First-principles data

bixbyite indium oxide, Ba_In center, In site with S6 symmetry, charge state -1, free-carrier scattering neglected, defect concentration 1 × 10²⁰ cm⁻³
functional: HSE06 (partly with r2SCAN force constants) + T-matrix and Boltzmann transport
remark: the same calculation in r2SCAN missed its lab check on dopants that give free carriers; the defect's scattering is probably a little low; rough, as an atom is too loosely held to be harmonic
200 K lattice thermal conductivity: 15.5 W/m·K
400 K lattice thermal conductivity: 7.88 W/m·K
600 K lattice thermal conductivity: 5.58 W/m·K

4H-silicon carbide, N_i center, 4H, q = -1, n_def = 1×10²⁰ cm⁻³, without phonon-carrier scattering, isotropic average
functional: r2SCAN + T-matrix and Boltzmann transport
remark: this method missed its lab check on dopants that give free carriers; the defect's scattering is probably a little low
200 K lattice thermal conductivity: 314 W/m·K
400 K lattice thermal conductivity: 139 W/m·K
600 K lattice thermal conductivity: 95.3 W/m·K

zinc-blende BP (space group F-43m), Mo on B's site, neutral, 1 unpaired electron, 1e20 defects/cm³
functional: r2SCAN + T-matrix and Boltzmann transport
remark: this method missed its lab check; leaves out scattering by the defect's spin or reorientation; rough, as its electronic state depends on the k-points
200 K lattice thermal conductivity: 190 W/m·K
400 K lattice thermal conductivity: 103 W/m·K
600 K lattice thermal conductivity: 77.1 W/m·K